Crystal  Symmetry  Case  Functional  Elastic-constant Debye temperature TD [K]
rubidium niobium oxide (Rb₃NbO₄)  I4̄2m  -  BEEF-vdW  170.3
lithium thallium oxide (LiTlO)  Pmmn  -  HSE06  163.2
YAu4Ga  Cmmm  on the lattice of YCu4Ga  PBEsol  344.0
MgB2Se4  I4/m  -  r2SCAN  292.4
V₃Ga₃Al₂ intermetallic  Pmmm  -  PBEsol  467.3
BaYSe₂H  P4/mmm  -  r2SCAN  281.3
In2Ga3As5  Cm  -  GFN1-xTB (tight binding)  239.6
BaGeAs₂O₈  C2/m  -  r2SCAN  422.6